First-principles data

Compound	Space group	Case	Method	Calculated E_gap [eV]	experiment
Hg2 S3 Te3 Zn4	P3m1	-	PBEsol0	0.61	-
Rb2Mg2AsSb	P4mm	-	B1WC	1.72	-
Ba2HfOS3	Immm	-	MS-PBEl	2.01	-
Ca1 O3 Ta1	Imma	-	HSEsol	0.00	-
Cs1 F3 Ge1	R3c	-	evGW0@PBEsol	7.23	-
Bi1 Cs1 S2	R3m	-	DFT-r2SCAN	1.52	Bi1 Cs1 S2 (γ): band gap 1.1 eV
CdI2-type hafnium disulphide	-	uniaxial [1-100] strain of +3%, laterally clamped	HSE06+D3(BJ)	1.90	unstrained HfS2 (P-3m1): band gap 1.96 eV (indirect)
Hg2 S2 Te3 Zn3	Imm2	[100] axis strained uniaxially by +2%	DFT-PBEsol	0.00	-
Ag2 Pb1 S2 Se2 Si1	Fmm2	-	DFT-HSE06	1.88	-
TiZnGa2	P4/mmm	-	DFT-PBEsol	0.00	-
vanadium(II) sulfide	P-6m2	-	DFT-r2SCAN	0.00	-
Cs2 S3 Te1 Y2	P3m1	under biaxial strain of -3% in the (0001) plane	DFT-PBEsol	0.37	-
B11 TiAu	P4/nmm	-	r²SCAN+SOC	0.00	-
Cl6 Sn1 Zr1	R-3	[0001] axis strained uniaxially by +1.6%	DFT-HSE06	3.25	-
Cs1 I2	C2/m	-	DFT-HSE06	2.62	-
Si3C	Pmn21	-	DFT-HSE06	0.00	-